Calculated properties

We ran harmonic transition-state theory on optB88-vdW//rev-vdW-DF2 on the IrF6 + B → IrF5 + BF reaction with all species adsorbed on Ir(211) (remark: the same calculation in rev-vdW-DF2 missed its lab check on barriers) and found that its 200 °C forward rate constant per site at unit coverages, log10(k/s⁻¹) is 3.8, its 300 °C forward rate constant per site at unit coverages, log10(k/s⁻¹) is 5.3, its 400 °C forward rate constant per site at unit coverages, log10(k/s⁻¹) is 6.4 and its log10 of the reverse reaction rate per site in s⁻¹ at unit coverages and 300 °C is -16.8.